Computed values

Task: estimate the r²SCAN result for Sr$_2$MnIr$_3$Ge$_4$ (space group P$\bar{4}$m2, no. 115).
Answer: magnetization M 0.00 μ_B/atom

Q: What does r2SCAN+U give for Ba$_4$LaTi$_5$O$_{15}$ (space group C2/m, no. 12)?
A: The magnetization M is 0.04 μ_B/atom.

Q: What does r2SCAN+rVV10 give for K2PuSbTe4 (space group P2/m)?
A: The magnetization M is 0.62 μ_B/atom.

Task: estimate the r2SCAN+rVV10 result for Rb2Ag2PuTe4 (space group C2/m).
Answer: magnetization M 0.00 μ_B/atom